Compound & Case & Functional & Remark & Core-level Mo 3d5/2 binding energy (from the Fermi level, calibrated to one measured line) [eV] & Core-level Mo 3d5/2 binding-energy shift (relative to the substrate's own line) [eV] \\
\hline
bare (110)-oriented molybdenum surface & surface Mo atom (bonded to 10 Mo, and to Cl and Al of the adsorbate; 0.1 Å above the adsorbate-free surface's top heavy atom; one of 2 alike) beside reacted AlMeCl2 (split into CH3Al (on Mo) and 2 × Cl (on Mo)), coverage 0.89 per nm² & RPBE ΔSCF on r²SCAN+rVV10 geometries & its lab check passed, but had no case like this; other products may be lower & 227.68 & -0.22 \\